Simulation summary

Formula  System  Functional  Remark  N 1s binding energy (referenced to the vacuum level of the adsorbate-free surface, calibrated to one measured line) [eV]
amorphous HfO₂ surface with F at an areal density of 6.7 atoms/nm²  N atom (bonded to 2 C and Hf, and to Hf of the surface; one of 2 alike) of intact adsorbed HfCp(NMe2)3, 0.84 nm⁻² coverage  r²SCAN ΔSCF on r²SCAN+rVV10 geometries  its lab check passed, but had no case like this; one small patch, and a learned potential made the glass; the surface is metastable, as it has a lower form  403.90